Simulation summary

## Cu₂InSeS₂ (space group Cc)
r2SCAN results
bulk elastic modulus: 74 GPa